At the LDA level, La₂PdHgSb₂O₂ [P4̄m2] shows a calculated energy band gap of 0.0 eV.

According to r2SCAN, PtAgRu₆ [P2/m] has a calculated energy band gap of 0.0 eV.

According to HSE06, Lu2Pd3ZnSi4 [P-4m2] has a calculated energy band gap of 0.0 eV.

According to MS-PBEl, Ga2Te2ClBr [Cm] has a calculated energy band gap of 1.5 eV.

According to B1WC, GaAl5SbAs5 [Pmm2] (+3% shear strain between [100] and [010]) has a calculated energy band gap of 1.7 eV.

At the PBEsol level, Eu₃HgSTe₃ [R3m] (+3% biaxial strain in the (11-20) plane) shows a calculated energy band gap of 0.0 eV.

At the evGW@r2SCAN level, InGaSSe [R3m] (-0.8% biaxial strain in the (0001) plane) shows a calculated energy band gap of 2.1 eV.

According to LDA, RbLi2BrCl2 [Immm] (-0.8% uniaxial strain along [010]) has a calculated energy band gap of 4.9 eV.

According to HSE06, NbCoSe2 [P-4m2] (+1.2% biaxial strain in the (001) plane) has a calculated energy band gap of 0.0 eV.

According to r2SCAN, Nb₅Au₃ [P4/mmm] has a calculated energy band gap of 0.0 eV.

At the HSE06 level, In₃Ga₃P₂As₄ [P3m1] shows a calculated energy band gap of 0.8 eV.

According to HSE06, Li₂BaCrO₄ [I4̄2m] (on the lattice of Li2SrCrO4) has a calculated energy band gap of 3.3 eV.